Formula	Space group	Functional	Remark	Energy of formation [eV/atom]
SnNiCoZr	F-43m	MACE-MPA-0 (machine-learned potential)	-	-0.41
Sb4ScBi3Se6Te6	Pm	rev-vdW-DF2	-	-0.40
InZr3	P6_3/mmc	HSE	doubtful: it includes the strain energy of another functional's geometry	-0.26
SnAgBaNaSe4	I-4	PET-MAD-S 1.6 (machine-learned potential)	-	-1.11
PtNi3Nb8	C2/m	optPBE-vdW	-	-0.20
Sn3InPt2Sr2	Cm	r²SCAN	-	-0.79
BiPtLa	P6_3mc	GGA-PBEsol	-	-0.95
FeCoNi2Pt4	I4/mmm	MACE-MPA-0 (machine-learned potential)	-	-0.15